DFT results

Calculations on Si incorporated on the Hf sublattice in monoclinic HfO2 (P21/c) (neutral charge state, relaxed off-site Si, defect density 1e20 cm^-3) with r2SCAN + T-matrix and Boltzmann transport (remark: this method missed its lab check; the host's anharmonic force constants fit less well than usual) yield an average defect scattering rate of 1.5 THz phonons from the force-constant difference alone of 14 ns⁻¹, an average defect scattering rate of 2 THz phonons from the force-constant difference alone of 84 ns⁻¹, an average defect scattering rate of 3 THz phonons from the force-constant difference alone of 91 ns⁻¹, an average defect scattering rate of 4 THz phonons from the force-constant difference alone of 97 ns⁻¹, an average defect scattering rate of 6 THz phonons from the force-constant difference alone of 110 ns⁻¹ and an average defect scattering rate of 8 THz phonons from the force-constant difference alone of 150 ns⁻¹. With r2SCAN+SOC, we obtain for OsHfSi (P-62m) (after r2SCAN structural relaxation) a ρλ along the a axis at constant λ of 37.4 ×10⁻¹⁶ Ω m², a product of bulk resistivity and electron mean free path for current along c, with constant mean free path of 6.76 ×10⁻¹⁶ Ω m² and a ρλ product (constant mean free path, from the direction-averaged conductivity) of 14.9 ×10⁻¹⁶ Ω m².